β-Si3N4(0001) with NH2 and NH coverages of 6.0 and 6.0 nm⁻², band of the N-H stretch of hydrogen-bonded NH2 bonded to Si (the lower in wavenumber of 2 such; one mode per cell) at the reacting site after the step N-HfCl(NH2)2* + NH3 → N-Hf(NH2)3* + HCl (earlier: HfCl4 binds at N-H and loses Cl as HCl, then NH3 replaces the grafted group's Cl with NH2, releasing HCl (twice)), 1.5 nm² cell
functional: DFT-PBEsol
remark: not checked against measurements; the product may have lower forms; rough, from few k-points
IR intensity per cell summed over both in-plane directions: 560 km/mol